monoclinic hafnia (space group P2_1/c), sulfur incorporated on the oxygen sublattice (S_O), C1-symmetric defect at the 3-fold O site, q = +2 by RPBE at r²SCAN's lattice → bond length S-O (at the defect) 1.741 Å